{"compound": "GeSb2Te4", "system": "isolated sheet", "method": "DFT-HSE06", "ionization energy [eV]": 5.0}
{"compound": "WSe2", "system": "isolated sheet", "method": "DFT-r2SCAN", "ionization energy [eV]": 5.3}